First-principles data

Ho₂S₃ in R-3 by r²SCAN+rVV10 -> E_f -2.4 eV per atom
Ag₂BaLi₂ in P4/nmm by r²SCAN+rVV10 -> E_f -0.1 eV per atom